Simulation summary

r2SCAN+rVV10 gives the reaction CH4(g) + H* → CH3* + H2(g) (exchange with a surface group; the two bonds swap partners) at a surface Si atom on H-covered 4H-SiC(11-20) (1.07 nm² cell) a change in the cell's outward dipole (at the transition state, from the surface before the step) of 0.07 e Å and a change in the cell's outward dipole (after the step, with any gaseous product gone, from the surface before the step) of 0.06 e Å.
r2SCAN+rVV10 predicts that the band of the wag of SH2 bonded to Zn (mixed with the rock of SH2 bonded to Zn; the higher in wavenumber of 2 such; one mode per cell) at the reacting site before the step S-H* + HfCl4 → S-HfCl3* + HCl on zinc-blende ZnS(110) with 1 ML of H<sub>2</sub>S (one per surface Zn), one-third dissociated into SH and H (1.2 nm² supercell) has a share of the named motion in the band of 67 %.
r2SCAN ΔSCF on r2SCAN+rVV10 geometries gives an I atom (bonded to 2 Ga of the surface) of reacted SiH2I2 (split into SiH2 (on O) and 2 × I (on Ga)) on clean (010) surface of β-Ga<sub>2</sub>O<sub>3</sub> (0.73 nm⁻² coverage) (remark: its lab check passed, but had no case like this; the surface is metastable, as it has a lower form; other products may be lower) a core-level I 3d5/2 binding energy (from the vacuum level of the adsorbate-free surface, calibrated to one measured line) of 626.16 eV.
r2SCAN meta-GGA gives a Zn atom (bonded to 4 O; 3.53 Å from the defect) at an O vacancy holding one H (charge -1; as H on metal; the missing O was bonded to 2 Ga and 1 Zn; nearest metals Zn at 1.7 Å, Ga at 1.9 Å, Zn at 2.5 Å, Zn at 3.0 Å and Ga at 3.1 Å) in amorphous gallium zinc oxide with an atomic Ga:Zn ratio of 1:1 (remark: not checked against measurements; a learned potential made the glass; metals trap two of the electrons; includes a lasting rearrangement of the glass; without the cell's charged background, about 0.2 eV higher per unit of positive charge; with the core hole its sign may differ) an initial-state Zn 1s binding-energy shift (relative to its element's mean in the defect-free film) of 0.17 eV and an initial-state Zn 1s binding-energy shift (relative to the same atom without the defect) of 0.20 eV.
r2SCAN meta-GGA predicts that Be-doped 3C-SiC (F-43m, 7.6×10²⁰ cm⁻³, 1.56% of Si sites substituted) (neutral dopants in a periodic supercell, lattice constants fixed at the undoped r2SCAN values, 3m site symmetry, without SOC) (remark: not checked against measurements; another form is close in energy, and other methods may prefer it) has a Fermi level below the valence band edge (undoped host with as many holes in rigid bands) of 0.096 eV and a density of states at the Fermi level (undoped host with as many holes in rigid bands) of 1.1e+22 per eV per cm³.
LAK on r2SCAN geometries gives wurtzite-structure CdS (P6₃mc) with an Ga concentration of 1.2×10²¹ cm⁻³, i.e. 6.25% of the Cd replaced (neutral dopants in a periodic supercell, lattice constants fixed at the undoped r2SCAN+rVV10 values, without SOC) (remark: the same calculation in HSE06 missed its lab check) a calculated change in the band gap (undoped host with as many electrons in jellium) of -0.004 eV, a rise of the absorption edge (undoped host with as many electrons in jellium) of 1.518 eV, an optical effective mass (undoped host with as many electrons in jellium) of 0.509 m_e and a unscreened plasma energy (undoped host with as many electrons in jellium) of 1.84 eV.
RPBE//rev-vdW-DF2 gives the reaction MoF5* → MoF4* + F* on Mo(110) precovered with 10.7 O per nm² (1.12 nm² cell) (remark: the layer rearranges into a higher form than its reference, and a lower one may exist; an adsorbed state may be short-lived; it may split as it lands; the layer has a lower arrangement that the search missed; the barrier may be too high, as the path starts above the reactants' lowest state) an activation barrier from the adsorbed reactant of 1.22 eV.
r2SCAN meta-GGA gives an added Hf atom in a-TaB<sub>2</sub> (relaxed from the largest voids, site-averaged) (remark: a learned potential made the glass) a Bader charge of Hf (at the easiest hop's saddle) of 1.52 e, a Bader volume of Hf (at the easiest hop's saddle) of 12.8 Å³, a magnetic moment of Hf (at the easiest hop's saddle) of 0 μB and a distance from Hf to its nearest atom (at the easiest hop's saddle) of 2.23 Å.
ωB97M-V/SMD//B3LYP-D4 predicts that the transition state in the aqueous oxidation of the Si-H bond of SiH(SiH3)2-H (a cluster model of silicon) by H2O2 (no further explicit waters, etchant at 1 mol/L, one-step oxidation; at this point: Si-O forms, H-O forms, Si-H breaks and O-O breaks) has a Si-H Wiberg bond order (bond to the leaving group) of 0.80, an intrinsic atomic orbital charge on the central Si of 0.36 e, an intrinsic atomic orbital charge on the leaving H of -0.12 e and a Si-O Wiberg bond order (forming bond) of 0.28.
r2SCAN-D4/SMD//B3LYP-D4 gives the reaction SiF<sub>3</sub>-OGa(OH)<sub>2</sub>(H<sub>2</sub>O) + H2O (aqueous Si–O cleavage, Ga silicate cluster model) (associative route in pure H₂O, 3 explicit waters in addition to the reactants) (remark: this method missed its lab check; includes the metal's uptake of water; the metal may hold too few waters; forms with a further bridge, which can be much lower, were left out) a Gibbs energy of the product complex relative to the separated reactants (25 °C) of -12.8 kJ/mol.
PBEsol ΔSCF on r2SCAN+rVV10 geometries gives a C atom (bonded to 3 H and B; C-B 1.61 Å) of intact adsorbed BMe3 on bare α-Al<sub>2</sub>O<sub>3</sub> (0001) substrate (0.73 nm⁻² coverage) (remark: its lab check passed, but had no case like this) a core-level C 1s binding energy (from the vacuum level of the adsorbate-free surface, calibrated to one measured line) of 289.23 eV.
DD-PBE0 on HSE06 geometries gives the (Y<sub>Hf</sub>–Ta<sub>Hf</sub>) defect complex in ordered Hf<sub>0.5</sub>Zr<sub>0.5</sub>O<sub>2</sub> [Pc, #7] (polar orthorhombic phase, Hf and Zr in alternate (001) planes, charge +1, spin 1/2, about C1 symmetry, nucleus: Hf with 7 O at 2.09 to 2.28 Å, 2.12 Å from the atom with the most spin) (remark: a lower, rearranged state exists) a net spin on the atom (in its Voronoi cell) of -0.008 electrons.